With HSE06 + spin-orbit coupling, we obtain for negative charge carriers (e⁻) in monoclinic In2TeSe2 [C2/m] a Seebeck coefficient at 600 K and a carrier concentration of 1e+18 cm⁻³ of -521 μV/K, a Seebeck coefficient at 600 K and a carrier concentration of 1e+19 cm⁻³ of -331 μV/K, a Seebeck coefficient at 600 K and a carrier concentration of 1e+20 cm⁻³ of -178 μV/K and a Seebeck coefficient at 600 K and a carrier concentration of 1e+21 cm⁻³ of -70 μV/K.